ScAl in Pm-3m, Nb on Al's site by r²SCAN (remark: not checked against measurements) => defect formation energy of dissolved Nb, chemical potentials fixed by bulk Nb and bulk Al 0.26 eV
CH₃OH* dissociation into CH₃* and OH* on Ru(101̄5) with 5.9 preadsorbed C₂H₅ per nm², 1.35 nm² of surface per periodic cell by rev-vdW-DF2 (remark: this method missed its lab check on clean surfaces' barriers; the layer rearranges into a higher form than its reference, and a lower one may exist; the layer rearranges into a lower form than its reference; the layer has a lower arrangement that the search missed; the search may have missed a lower arrangement of the layer) => reverse activation barrier from the separately adsorbed products 1.86 eV